Calculated properties

formula  symmetry  theory  result
CsPO2Se  P-1  r2SCAN+rVV10  net magnetization 0.00 μB per atom
Ba2SbTe2F3  #156  HSE06 with spin-orbit coupling  valley splitting Δv of the valence band edge at the HSE06 level 94 meV; difference between the minimum direct gap and the fundamental gap (HSE06+SOC) 0.49 eV